Computed values

GeHgS [Pmmn, no. 59] was studied in r2SCAN+rVV10, where its bulk modulus equals 25 GPa.

Mn2Au5 [C2/m] was studied in DFT (r2SCAN), where its bulk modulus equals 137 GPa.

Within DFT (r2SCAN), Ca3Ga2O6 [I4/mmm, no. 139] is found to have a bulk modulus of 140 GPa.

potassium metaarsenate [P2_12_12_1, no. 19] was studied in DFT (r2SCAN), where its bulk modulus equals 23 GPa.

Within r2SCAN+U+rVV10, MoO4Sr2 [Cmce, no. 64] is found to have a bulk modulus of 136 GPa.

Cu7Si [P-6m2, no. 187] was studied in DFT (r2SCAN), where its bulk modulus equals 167 GPa.

PtRu2 [I4/mmm, no. 139] was studied in DFT (r2SCAN), where its bulk modulus equals 306 GPa.

Within DFT (r2SCAN), BiMn2O6 [P-31m, no. 162] is found to have a bulk modulus of 163 GPa.

Within DFT (r2SCAN), Ba4Cu2O9Sc2 [Pmmm, no. 47] is found to have a bulk modulus of 105 GPa.

Ru3Al2Ge4 [Cmcm] was studied in DFT (r2SCAN), where its bulk modulus equals 178 GPa.

Au3Zr2 [P4/nmm, no. 129] was studied in DFT-PBEsol, where its bulk modulus equals 159 GPa.

Within r2SCAN+rVV10, Sc2TiN3 [I4/mmm] is found to have a bulk modulus of 239 GPa.